Calculated properties

| crystal | system | functional | remark | result |
|---|---|---|---|---|
| initially bare Ge(100), with buckled dimers (p(2×2)), after adsorbing 9.4 Br per nm² | 1.28 nm² cell | r²SCAN+rVV10 | a rebuilt layer, which a real surface needn't reach; from a provisional projection | mean ICOHP of the intact back bonds to Ge before the modification (surface Ge bonded to 1 Br of the added atoms) -4.87 eV; mean ICOHP of the intact back bonds to Ge after the modification (surface Ge bonded to 1 Br of the added atoms) -4.83 eV |
| Si0.5Ge0.5(100)-(2×1), with one Cl on each dimer atom, after adsorbing 19.6 O per nm² | 1.23 nm² cell | r²SCAN+rVV10 | a rebuilt layer, which a real surface needn't reach; from a provisional projection; one random arrangement of the alloy | mean ICOHP of the intact back bonds to Ge before the modification (surface Ge bonded to 1 O of the added atoms) -5.13 eV; mean ICOHP of the intact back bonds to Ge after the modification (surface Ge bonded to 1 O of the added atoms) -3.58 eV |